{"compound": "BaGe₂P₂", "space_group": "P4₂mc", "system": "electron transport", "method": "HSE06 with spin–orbit coupling", "Seebeck coefficient at 300 K (doping 1e+18 per cm³) [μV/K]": -480, "Seebeck coefficient at 300 K (doping 1e+19 per cm³) [μV/K]": -287, "Seebeck coefficient at 300 K (doping 1e+20 per cm³) [μV/K]": -128, "Seebeck coefficient at 300 K (doping 1e+21 per cm³) [μV/K]": -25}
{"compound": "HfSe₂", "space_group": "R-3m", "method": "r2SCAN with spin–orbit coupling", "remark": "The undoped crystal's own electrons and holes change the coefficient by 10 μV/K or more up to 10¹⁸ per cm³ at 600 K and up to 10¹⁹ at 900 K, and the second set's often at heavier doping and lower temperature too. Those values hang on the gap, and on giving electrons and holes the same relaxation time. r2SCAN usually makes a gap too narrow. HSE06 gives these bands a gap of 0.83 eV", "undoped conductivity over relaxation time (300 K) [×10¹⁸ per Ω m s]": 0.00010, "undoped conductivity over relaxation time (600 K) [×10¹⁸ per Ω m s]": 0.049, "undoped conductivity over relaxation time (900 K) [×10¹⁸ per Ω m s]": 0.51}
{"compound": "K6MgO4", "space_group": "P63mc", "method": "DFT-r2SCAN", "powder d [pm/V]": 1.01, "largest d with pump and harmonic polarised alike [pm/V]": 2.29, "Miller ratio [pm/V]": 0.141}
{"compound": "Co₂O(PO₄)", "space_group": "C2/c", "method": "r2SCAN+U", "rms displacement along one axis at 0 K (Co) [Å]": 0.040, "rms displacement along one axis at 0 K (P) [Å]": 0.037, "rms displacement along one axis at 0 K (O) [Å]": 0.056}